Computed values

Compound, Symmetry, Functional, Remark, Enthalpy of formation [eV atom⁻¹]
ordered Mg0.5Zn0.5S0.75Se0.25, Cmm2, r2SCAN, -, -1.27
Hg1 Na2 S2, I4/mmm, PET-OMAD-S (machine-learned potential), -, -0.77
Ir4 Sr1 Y1, F-43m, r²SCAN-L, -, -0.59
Cu7 Pd1, Fm-3m, MS-PBEl, -, -0.05
ordered Ga0.75Al0.25P, Pmm2, PBEsol, -, -0.45
Au1 Cs1 Se3, C2/c, r2SCAN, -, -0.58
F6 Ni1 Sr1, R-3, PBEsol, -, -2.42
Nb3Mo5, Amm2, AM05, -, -0.09
Al3 Pt1 Ti1 W1, Amm2, AM05, doubtful: it includes the strain energy of another functional's geometry, -0.47
As2 Bi1 Gd3, P-3m1, r2SCAN, -, -1.50
ordered Cd0.75Hg0.25Se0.5S0.25Te0.25, Cm, PET-MAD-S 1.6 (machine-learned potential), -, -0.60
ordered GeS0.5SeTe0.5, P3m1, rVV10, -, -0.09
Mo1 Ta1 Zn4, F-43m, PBEsol, -, -0.10
Sr4SeTeS2, Cmmm, PBEsol, -, -1.99
P1 Rh1 S1, P213, MACE-MPA-0 (machine-learned potential), -, -0.73
ZrNbN2, Pmma, r²SCAN+D3(BJ), -, -1.62